First-principles data

An atomically thin sheet of PdN₂O₆ [P2₁/c] (1 layer) was studied in HSE06, where its theoretical energy band gap equals 3.7 eV.
Within r²SCAN, the ZrNiAl-type GdPdAl(101̄0) surface (6.2 Å film) (remark: doubtful) is found to have a near-Fermi-level density of states (DOS, window half-width ≈ 0.2 eV) of 0.733 states/eV per atom.
Within r²SCAN, neutral iridium on the lithium site (Ir_Li) in KLi₆IrO₆ [R3̄m] (28-atom cell) is found to have a near-Fermi-level density of states (DOS, window half-width ≈ 0.4 eV) of 0.186 states/eV per atom, a near-EF spin polarization of -43.93 %, a net spin magnetic moment per cell of 2 μ_B and a highest spin moment of any atom of 0.605 μ_B.
the Ca₂SiO₄(001) surface [C2/c] (14.9 Å film) was studied in r²SCAN+rVV10, where its ionisation energy equals 6.8 eV.
the Ca₂PbBr₆(101̄1) surface [P3̄1m] (9.0 Å film) was studied in HSE06, where its theoretical energy band gap equals 4.6 eV.
FeCoPtNi [R3m] was studied in MACE-MPA-0 (machine-learned potential) (remark: without LO-TO splitting), where its ω_max(Γ) equals 239 1/cm.
PuZnGa [Imma] was studied in r²SCAN, where its near-Fermi-level density of states (DOS, window half-width ≈ 0.4 eV) equals 1.119 states/eV per atom, its near-EF spin polarization equals 62.76 %, its highest spin moment of any atom equals 5.165 μ_B and its mixing enthalpy with respect to Fd3̄m PuZn₂ and Fd3̄m PuGa₂ equals -27.94 meV atom⁻¹.
the YbH₂O₂Cl(010) surface [P2₁/m] (3.5 Å film) was studied in HSE03 (remark: doubtful: it includes the strain energy of another functional's geometry), where its surface energy per unit area equals 0.2 J/m².
A neutral hydrogen interstitial defect (Hᵢ) in ZrRh₅P [P4/mmm] (28-atom cell, from the pure elements) was studied in PBEsol, where its E_f equals -0.4 eV.
Within HSE06, Bi substituting for As (site 2 of 2) in Sc5As4Se [C2/m] (1 in 12) is found to have a substitution energy E_sub of 2.0 eV.
Cr3Rh4 [I4/mmm] was studied in r²SCAN, where its E_form equals 0.1 eV per atom.
The (111) surface of vacancy-ordered double perovskite Cs2SnBr6 [Fm-3m] (6.2 Å film) was studied in LDA, where its theoretical minimum direct band gap equals 1.694 eV.